With DFT-PBEsol, we obtain for the (110) surface of Ta2W2TiC5 (space group I4/mmm) (4.4 Å film) a mean nearest-neighbour distance of 2.106 Å, a distance between the top and bottom atomic planes of the slab of 2.237 Å and a shortest interatomic distance of 2.068 Å.